DFT results

We ran MACE-MPA-0 (machine-learned potential) on DyCoSi3 (space group I4mm) and found that its atomic volume is 16 Å³ per atom.